Simulation summary

[DFT (PBEsol)] hydroxylated α-cristobalite SiO2(101) (single silanols, 4.9 OH/nm²), band of the O-H stretch of weakly hydrogen-bonded OH bonded to Si and Y (one mode per cell) at the reacting site after the step Y-O-H* + HfCl4 → Y-O-HfCl3* + HCl (earlier: YCp3 binds at O-H and loses Cp as CpH, then H2O replaces the grafted group's Cp with OH, releasing CpH (twice)), computational cell 1.6 nm² in area (remark: not checked against measurements; another conformer than in r2SCAN+rVV10; one OH had gained or lost an atom beforehand, which the equation doesn't show; the product may have lower forms): IR intensity per cell from the dynamic dipole normal to the surface = 370 km/mol